{"formula": "N diffusion along the (11-24)[1-100] symmetric tilt grain boundary in hcp Ru", "xc": "r²SCAN", "remark": "this method missed its lab check", "activation energy for migration of interstitial N along [11̄00] [eV]": 1.63, "activation energy for migration of interstitial N along [224̄3̄] [eV]": 1.33}